Simulation summary

When [Co(NH$_3$)$_5$(H$_2$O)]²⁺(aq) (oct., spin mult. 4) is calculated with B3LYP-D4/C-PCM with no outer waters, the highest harmonic vibrational frequency is 3837 cm⁻¹. We ran B3LYP-D4/C-PCM with no outer waters on aqueous [Bi(C2H3O2)(H2O)6]²⁺ (dodecahedral, singlet, ligand bound by 2 carboxyl O; ligand, in any protonation state: acetate) and found that its highest harmonic vibrational frequency is 3824 cm⁻¹. When aqueous [Ta(C2O4)(OH)3(H2O)] (distorted octahedral, singlet, ligand bound by 2 carboxyl O; ligand, in any protonation state: oxalate) is calculated with B3LYP-D4/C-PCM with no outer waters, the highest harmonic vibrational frequency is 3815 cm⁻¹. We ran B3LYP-D4/C-PCM with no outer waters on CrF(OH)(H$_2$O)$_4$⁺ (aq) (oct., spin mult. 4) and found that its highest harmonic vibrational frequency is 3815 cm⁻¹. When the aqueous [Co(C$_6$H$_5$O$_7$)(H$_2$O)$_3$]⁻ ion (octahedral, quartet, ligand bound by 1 alcohol OH and 2 carboxyl O, protonated at coordinated alcohol O; ligand, in any protonation state: citrate) is calculated with B3LYP-D4/C-PCM with no outer waters, the highest harmonic vibrational frequency is 3829 cm⁻¹. When the CeF₅²⁻ ion in water solution (trigonal bipyramidal, doublet) is calculated with B3LYP-D4/C-PCM with no outer waters, the highest harmonic vibrational frequency is 382 cm⁻¹. When C$_4$H$_6$O$_6$ dissolved in water (singlet, protonated at alcohol O ×2 and carboxyl O ×2; ligand, in any protonation state: L-tartrate) is calculated with B3LYP-D4/C-PCM with no outer waters, the highest harmonic vibrational frequency is 3710 cm⁻¹. We ran B3LYP-D4/C-PCM with no outer waters on [ZrCl$_2$(OH)$_2$(H$_2$O)$_2$] in aqueous solution (six-coordinate, distorted octahedral, singlet spin state) and found that its highest harmonic vibrational frequency is 3865 cm⁻¹.